Crystal, Symmetry, Case, Theory, Remark, Result
first transition state for HF-assisted hydrolysis of the Si–O bond in Si(OH)F2-OSiH3 (SiO2 cluster model) in aqueous solution, -, "3 further explicit waters, etchant at 1 mol/L, associative path; at this point: Si-O forms", ωB97M-V/SMD//B3LYP-D4, -, bond order (Wiberg) of the Si–O linkage to the departing fragment 0.73; charge of the central Si in Knizia's intrinsic atomic orbital scheme 2.00 e; intrinsic atomic orbital (IAO) charge of the departing oxygen -1.02 e; Wiberg bond index of the forming Si–O bond 0.21
gaseous IrH2Cl, -, name: chlorodihydridoiridium, ωB97M-V//ωB97X-D3(BJ), -, multiplicity of the most stable spin state 1
gas-phase reaction GeCl3I → GeCl2I + Cl, -, -, PBE0-D3(BJ), -, "BDE at 298 K 350.6 kJ/mol; ΔS(298 K, 1 bar) for the reaction 151 J/(mol K)"
alpha-quartz SiO2, "P3_221, #154", "C–C complex (CSi–CSi), charge +1, spin 1/2, about C1 symmetry, nucleus: O with 2 Si at 1.60 to 1.61 Å, 2.6 Å from the atom with the most spin", HSE06, -, ¹⁷O isotropic hyperfine coupling constant -8.60 MHz; anisotropic ¹⁷O hyperfine coupling constant b (A∥ = a + 2b) -3.09 MHz; electric quadrupole interaction constant eQV_zz/h of O-17 -5.35 MHz; electric field gradient asymmetry parameter 0.31; N↑ − N↓ in the atom's Voronoi cell 0.015 electrons; site-projected net spin of s character (PAW sphere) 0.001 electrons
CH3CHCHC(ads) → CH3CCHC(ads) + H(ads) on IrAl(110) with mixed Al/Ir termination, -, -, optB88-vdW//rev-vdW-DF2, the same calculation in rev-vdW-DF2 missed its lab check, activation energy (E_a) relative to the adsorbed reactant state 1.01 eV
N2 adsorbed on Mo(110) precovered with 23.2 B per nm², -, 1.12 nm² cell, rev-vdW-DF2, this method missed its lab check on clean surfaces, adsorption energy (negative values indicate binding) -0.51 eV; adsorption energy difference from the bare surface (positive if weaker) 1.10 eV
gas-phase reaction [Ga(SMe)3]2 → 2 Ga(SMe)3, -, -, r2SCAN-D4//PBE0-D3(BJ), not checked against measurements, 298 K dissociation enthalpy 116.9 kJ/mol
monoclinic ZrO2, P21/c, "Cu on Zr's site, charge -2, spin 1/2, about C1 symmetry, nucleus: Cu with 4 O at 1.91 to 2.10 Å, part of the defect and with the most spin", r2SCAN on HSE06 geometries, not checked against measurements, nuclear quadrupole coupling constant e²qQ/h of ⁶³Cu 55.3 MHz